{"compound": "orthorhombic Zr₂CSi", "space_group": "Pmc2₁, no. 26", "system": "(010)-oriented surface, 5.0 Å thick layer", "method": "PET-OMat-S (machine-learned potential)", "γ_surf [J/m2]": 1.89}
{"compound": "Sn2Si3Ge5C10", "space_group": "C2", "method": "MACE-MPA-0 (machine-learned potential)", "longitudinal acoustic velocity (polycrystalline average) [km s⁻¹]": 7.630, "polycrystalline transverse sound velocity [km s⁻¹]": 4.373, "θD from the mean sound velocity [K]": 623.1}